{"compound": "diyttrium triselenide", "space_group": "No. 11", "method": "r2SCAN+rVV10", "hole mass (harmonic mean over directions) [m_e]": 0.790}
{"compound": "LiHf2N3", "space_group": "No. 164", "method": "DFT-PBEsol", "hole mass (harmonic mean over directions) [m_e]": 0.746, "shear modulus (Hill average) [GPa]": 91.50, "Young's modulus (Hill average) [GPa]": 227.3, "elastic constant C11 [GPa]": 427.6, "elastic constant C12 [GPa]": 110.2}
{"compound": "Li2ZnCdIn2Se6", "space_group": "P1", "method": "r2SCAN+D3(BJ)-ATM", "hole mass (harmonic mean over directions) [m_e]": 0.474, "energy of mixing from LiCdInSe3 and LiZnInSe3 in the Cm structure [meV/atom]": 1.414}
{"compound": "AlGa3CO4", "space_group": "No. 9", "method": "DFT (LDA)", "hole mass (harmonic mean over directions) [m_e]": 0.997}
{"compound": "Al2TeSe4", "space_group": "No. 87", "method": "AK13", "hole mass (harmonic mean over directions) [m_e]": 1.571}
{"compound": "LiZnP", "space_group": "P63mc", "method": "DFT-PBEsol", "hole mass (harmonic mean over directions) [m_e]": 0.243, "shear modulus (Hill average) [GPa]": 47.81, "Young's modulus (Hill average) [GPa]": 117.6, "elastic constant C11 [GPa]": 146.4, "elastic constant C12 [GPa]": 63.48}
{"compound": "ordered BaAs0.5P3.5", "space_group": "No. 1", "method": "DFT-PBEsol", "remark": "doubtful", "hole mass (harmonic mean over directions) [m_e]": 0.775}
{"compound": "Ca2SnSe2S2", "space_group": "Pbam", "method": "HISS", "remark": "doubtful", "hole mass (harmonic mean over directions) [m_e]": 0.824}
{"compound": "TaBiO5", "space_group": "No. 15", "method": "DFT-PBEsol", "hole mass (harmonic mean over directions) [m_e]": 2.619}
{"compound": "ordered Cd0.875Zn0.125Se", "space_group": "No. 156", "method": "DFT-PBEsol", "hole mass (harmonic mean over directions) [m_e]": 0.174, "shear modulus (Hill average) [GPa]": 15.70, "Young's modulus (Hill average) [GPa]": 42.85, "elastic constant C11 [GPa]": 73.49, "elastic constant C12 [GPa]": 43.88}
{"compound": "KHBr2", "space_group": "P63/mmc", "method": "r2SCAN+D3(BJ)", "hole mass (harmonic mean over directions) [m_e]": 1.441}
{"compound": "LaGaIn2O6", "space_group": "No. 148", "method": "DFT (LDA)", "remark": "doubtful", "hole mass (harmonic mean over directions) [m_e]": 1.672}
{"compound": "HfSeH2", "space_group": "No. 166", "method": "r2SCAN+rVV10", "hole mass (harmonic mean over directions) [m_e]": 0.563}
{"compound": "NaAlS2", "space_group": "No. 119", "method": "revTPSS", "hole mass (harmonic mean over directions) [m_e]": 0.980}
{"compound": "SrIn2I4", "space_group": "No. 12", "method": "rVV10", "hole mass (harmonic mean over directions) [m_e]": 1.522, "shear modulus (Hill average) [GPa]": 5.02, "Young's modulus (Hill average) [GPa]": 13.38, "Poisson's ratio (Hill average)": 0.333, "longitudinal speed of sound in a polycrystal [km/s]": 2.083}
{"compound": "RaPbWO6", "space_group": "No. 149", "method": "DFT-r2SCAN", "remark": "doubtful", "hole mass (harmonic mean over directions) [m_e]": 2.192}
{"compound": "MgHgCdS3", "space_group": "No. 44", "method": "mTASK", "hole mass (harmonic mean over directions) [m_e]": 0.546}
{"compound": "FrRb2TaO4", "space_group": "No. 121", "method": "HISS", "remark": "doubtful", "hole mass (harmonic mean over directions) [m_e]": 2.747}
{"compound": "Zn6TiO8", "space_group": "No. 225", "method": "LDA+U", "hole mass (harmonic mean over directions) [m_e]": 0.849, "shear modulus (Hill average) [GPa]": 69.30, "Young's modulus (Hill average) [GPa]": 183.7, "elastic constant C11 [GPa]": 248.9, "elastic constant C12 [GPa]": 138.9}
{"compound": "Cd6TeSe5", "space_group": "No. 157", "method": "TM", "hole mass (harmonic mean over directions) [m_e]": 0.235, "energy of mixing from CdSe and CdTe in the P63mc structure [meV/atom]": 3.842}
{"compound": "Al6AsSb5", "space_group": "No. 156", "method": "DFT-PBEsol", "hole mass (harmonic mean over directions) [m_e]": 0.187, "shear modulus (Hill average) [GPa]": 30.10, "Young's modulus (Hill average) [GPa]": 76.55, "elastic constant C11 [GPa]": 100.8, "elastic constant C12 [GPa]": 35.59}
{"compound": "TiSi5C6", "space_group": "P3m1", "method": "vdW-DF-cx", "hole mass (harmonic mean over directions) [m_e]": 0.786}
{"compound": "Ba2SrO3", "space_group": "No. 164", "method": "optB88-vdW", "hole mass (harmonic mean over directions) [m_e]": 1.598}
{"compound": "NaLi2As", "space_group": "No. 225", "method": "vdW-DF-cx", "hole mass (harmonic mean over directions) [m_e]": 0.279, "shear modulus (Hill average) [GPa]": 22.71, "Young's modulus (Hill average) [GPa]": 54.83, "elastic constant C11 [GPa]": 59.26, "elastic constant C12 [GPa]": 17.16}
{"compound": "Cs2HgSnSe4", "space_group": "No. 82", "method": "DFT-PBEsol", "hole mass (harmonic mean over directions) [m_e]": 0.632, "elastic constant C11 [GPa]": 41.14, "elastic constant C12 [GPa]": 23.94, "elastic constant C13 [GPa]": 12.78, "elastic constant C33 [GPa]": 19.21}
{"compound": "HgPtCl6", "space_group": "C2/m", "method": "rVV10", "hole mass (harmonic mean over directions) [m_e]": 1.902, "shear modulus (Hill average) [GPa]": 8.48, "Young's modulus (Hill average) [GPa]": 22.88, "Poisson's ratio (Hill average)": 0.350}
{"compound": "ordered HgPbTe1.5Se0.5", "space_group": "No. 42", "method": "DFT-r2SCAN", "remark": "doubtful: the gap is so narrow that the bands may be inverted", "hole mass (harmonic mean over directions) [m_e]": 0.584}
{"compound": "KLaGeF6", "space_group": "P3", "method": "DFT-PBEsol", "hole mass (harmonic mean over directions) [m_e]": 2.720, "shear modulus (Hill average) [GPa]": 20.65, "Young's modulus (Hill average) [GPa]": 53.29, "elastic constant C11 [GPa]": 66.22, "elastic constant C12 [GPa]": 23.45}
{"compound": "K2Tl3InI6", "space_group": "No. 5", "method": "r2SCAN+SOC", "remark": "doubtful", "hole mass (harmonic mean over directions) [m_e]": 0.696}
{"compound": "MgHgTe2", "space_group": "P3m1", "method": "DFT-PBEsol", "remark": "doubtful: the gap is so narrow that the bands may be inverted", "hole mass (harmonic mean over directions) [m_e]": 0.072}
{"compound": "LiAg3TiSe4", "space_group": "No. 215", "method": "DFT-r2SCAN", "hole mass (harmonic mean over directions) [m_e]": 0.600}
{"compound": "Cu2TeCl6", "space_group": "No. 148", "method": "r2SCAN+D3(BJ)", "remark": "doubtful", "hole mass (harmonic mean over directions) [m_e]": 3.610}